{"formula": "aqueous-phase conversion of [Ge(HO₂)(OH)₄]⁻ to [Ge(HO₂)₂(OH)₃]⁻ by H₂O₂ with release of H₂O", "case": "ligand, in any protonation state: peroxide", "xc": "ωB97M-V/SMD//B3LYP-D4 with 12 explicit outer waters plus a DLPNO-CCSD(T) correction found without them", "remark": "not checked against measurements, and ωB97M-V/SMD's mean absolute error on binding constants is 1.8 log units", "logarithm of the equilibrium constant (log_10 K) at 25 °C": 1.5}
{"formula": "a-InGaZnO₄ model prepared by cooling at 3 K/ps", "case": "O atom (of a hydroxyl; neighbours Ga at 1.87 Å (which has 4 O), Zn at 2.00 Å (4 O); H at 0.989 Å; 0.99 Å from the defect) at interstitial H (charge +1; as a hydroxyl; nearest metals Ga at 2.3 Å, Zn at 2.4 Å, Zn at 2.5 Å, Ga at 2.6 Å and Zn at 3.2 Å), smeared by 1 eV, energy axis anchored to the peak position measured for ZnO", "xc": "r2SCAN with half a core hole", "remark": "such values missed their lab check; a learned potential made the glass", "oxygen K-edge photoabsorption onset (defined by σ reaching 0.25 Mb) [eV]": 534.13, "centroid energy of the O K-edge absorption spectrum between 528 and 548 eV [eV]": 540.28, "O K-edge XAS peak position (1st of 3 peaks) [eV]": 536.3, "photon energy of O K-edge absorption peak 2 of 3 [eV]": 540.2, "energy of the 3rd of 3 peaks in the O K-edge XAS spectrum [eV]": 546.1}